monoclinic Zr₂TiS₂Se₄ (C2/m), +1.5% equibiaxial strain in (010) by rVV10 => longest distance from Zr to its first shell of neighbours 2.722 Å, strain normal to the (010) plane -0.459 %
orthorhombic SnZrO₄ (Cmmm), at a pressure of 2 GPa by HSE06 => longest distance from Zr to its first shell of neighbours 2.100 Å, change in volume -0.930 %
monoclinic Pt₃Ir₆ZrHf₂ (C2/m), -1.5% equibiaxial strain in (001) by r2SCAN => longest distance from Zr to its first shell of neighbours 2.826 Å, strain normal to the (001) plane 0.793 %
orthorhombic Zr₄CN (Cmmm), +2% equibiaxial strain in (010) by r2SCAN => longest distance from Zr to its first shell of neighbours 2.338 Å, strain normal to the (010) plane -1.214 %
ZrTiTe4 (P2/m), -3% uniaxial strain along [001] by r2SCAN+D3(BJ) => longest distance from Zr to its first shell of neighbours 2.876 Å, mean transverse strain 0.669 %
monoclinic Zr₂SSe₂Te (Cm), ε_[010] = -0.5%, uniaxial by r2SCAN+D3(BJ) => longest distance from Zr to its first shell of neighbours 2.902 Å, mean transverse strain 0.086 %
monoclinic ZrRb₂ClI₃Br₂ (Cm), ε_[001] = +1%, uniaxial by r2SCAN => longest distance from Zr to its first shell of neighbours 2.898 Å, mean transverse strain -0.223 %
monoclinic ZrSrAs₂O₈ (C2/m), at a pressure of 4 GPa by r2SCAN => longest distance from Zr to its first shell of neighbours 2.102 Å, change in volume -7.495 %
monoclinic TiZrHfS₆ (Cm), ε_[010] = +1.2%, uniaxial by r2SCAN+D3(BJ) => longest distance from Zr to its first shell of neighbours 2.580 Å, mean transverse strain -0.212 %